Computed values

aqueous conversion of [Fe(CH2N5)(OH)(H2O)4] (octahedral, quintet, ligand bound by 1 ring N) to [Fe(CH2N5)(OH)(H2O)2] (tetrahedral, quintet, ligand bound by 1 ring N), balanced by liquid water; ligand, in any protonation state: 5-aminotetrazolate by LC-ωPBE-D3(BJ)/SMD//B3LYP-D4 with no outer waters (remark: not checked against measurements) -> ΔG° at 25 °C -9.4 kJ mol⁻¹
reaction [NbOBr(OH)2(H2O)2] (distorted octahedral, S = 0) → [NbOBr(OH)2(H2O)] (trigonal bipyramidal, S = 0) in water, equation balanced using liquid H2O by r2SCAN-D4/SMD//B3LYP-D4 with no outer waters (remark: not checked against measurements) -> ΔG° at 25 °C 14.4 kJ mol⁻¹
the aqueous conversion of [WO3(C6H5O3)(OH)]²⁻ (distorted octahedral, singlet, ligand bound by 1 carbonyl O and 1 phenolic O) to [WO2(C6H5O3)(OH)3]²⁻ (octahedral, singlet, ligand bound by 1 phenolic O), balanced by liquid water; ligand, in any protonation state: maltolate by r2SCAN-D4/SMD//B3LYP-D4 with no outer waters (remark: not checked against measurements) -> ΔG° at 25 °C 24.3 kJ mol⁻¹
aqueous conversion of [Ta(C3H4O3)(OH)4]⁻ (distorted octahedral, singlet, ligand bound by 1 alcohol O and 1 carboxyl O) to [TaO(C3H4O3)(OH)2]⁻ (square pyramidal, singlet, ligand bound by 1 alcohol O and 1 carboxyl O), balanced by liquid water; ligand, in any protonation state: L-lactate by LC-ωPBE-D3(BJ)/SMD//B3LYP-D4 with no outer waters (remark: not checked against measurements) -> ΔG° at 25 °C 12.5 kJ mol⁻¹
the aqueous conversion of [Hf(C7H5O2)(OH)3(H2O)2] (distorted pentagonal bipyramidal, singlet, ligand bound by 2 carboxyl O) to [Hf(C7H5O2)(OH)3(H2O)3] (capped octahedral, singlet, ligand bound by 1 carboxyl O), balanced by liquid water; ligand, in any protonation state: benzoate by PBE0-D3(BJ)/SMD//B3LYP-D4 with no outer waters (remark: not checked against measurements) -> ΔG° at 25 °C 16.6 kJ mol⁻¹
the aqueous conversion of [Bi(C2H4NO2)2(H2O)3]⁺ (roughly pentagonal bipyramidal, singlet, ligand bound by 2 amine N and 2 carboxyl O) to [Bi(C2H4NO2)2(H2O)2]⁺ (octahedral, singlet, ligand bound by 2 amine N and 2 carboxyl O), balanced by liquid water; ligand, in any protonation state: glycinate by r2SCAN-D4/SMD//B3LYP-D4 with no outer waters (remark: not checked against measurements) -> ΔG° at 25 °C -2.7 kJ mol⁻¹